Task: estimate the r2SCAN result for the point defect Sn_Hf in baddeleyite-type HfO2 (overall spin moment 0 μB when the defect charge is 0, 1 μB when it is -1) (remark: one charge is never the lowest (negative U); such values missed their lab check).
Answer: relaxation energy (charge 0, from the geometry of charge -1) 1.21 eV, Huang Rhys factor (charge 0, from the geometry of charge -1) 22, effective phonon energy (charge 0, along the 0/-1 configuration coordinate) 50 meV and effective phonon energy (charge -1, along the 0/-1 configuration coordinate) 40 meV